* copper (Cu) (space group Fm$\bar{3}$m), freestanding 1.14 nm thick membrane with (110) surface orientation, made, 9 atomic planes, ordered array of 5.5 N adatoms per nm² on the upper surface, at 300 K, current flow in the [001] direction: r2SCAN (remark: not checked against measurements; the adsorbed layer is unstable against desorbing as molecules) ballistic conductance per unit width G/W 8.66 G₀/nm, ballistic conductance per unit cross-sectional area 0.590 ×10¹⁵ S/m², (G$_{bal}$/A)/(G$_{bal}$/A)_bulk 0.533, conductivity relative to bulk at the same constant relaxation time 0.313, G$_{bal}$/G$_{bal}$,clean along the same crystal direction 0.612
* α-cristobalite SiO$_2$(101) surface with 4.9 single silanol groups per nm², band of the antisymmetric Hf-Cl stretch of Cl bonded to Hf (one mode per cell) at the reacting site before the step O-HfCl3* + MeOH → O-HfCl2(OMe)* + HCl (earlier: HfCl4 binds at O-H and loses Cl as HCl), 1.6 nm² supercell: rev-vdW-DF2 mean bond length ⟨r⟩ of the stretching bonds 2.373 angstrom
* 3C-carborundum (space group F$\bar{4}$3m), substitutional Au impurity at the Si site, overall spin moment 2 μB when the defect charge is +1, 3 μB when it is 0: r2SCAN (remark: this method missed its lab check) (+/0) CTL above the VBM 0.34 eV, (+/0) CTL below the CBM 1.38 eV
* m-hafnium dioxide, Lu-C pair (Lu$_{\mathrm{Hf}}$–C$_{\mathrm{O}}$), ground-state configuration in each charge state: r2SCAN (remark: the supercell may bias an open shell's anisotropy; not checked against measurements) algebraically smallest eigenvalue of P$_{ij}$, the elastic dipole tensor, in the 0 charge state (positive if the crystal expands) 4.1 eV, P$_2$ (q = 0), elastic dipole tensor eigenvalue with P$_1$ ≤ P$_2$ ≤ P$_3$ (positive for expansion) 10.1 eV, P$_1$ in the 0 charge state (elastic dipole principal values ordered P$_1$ ≥ P$_2$ ≥ P$_3$, positive for dilatation of the crystal) 17.2 eV